Computed values

TaAg2SbO6 in R-3, No. 148, +3.6% shear strain between [1-100] and [0001] by PBEsol (remark: doubtful) -> hole effective mass (harmonic mean over directions) 3.777 m₀